LDA predicts that ordered Ba$_{0.5}$Sr$_{0.5}$Hf$_{0.5}$Zr$_{0.5}$O$_{3}$ (space group C2/c) (remark: doubtful: it includes the strain energy of another functional's geometry) has an energy relative to the composition-weighted average of BaSrHf$_{2}$O$_{6}$ and BaSrZr$_{2}$O$_{6}$ in their Cmcm forms of 0.319 meV/atom.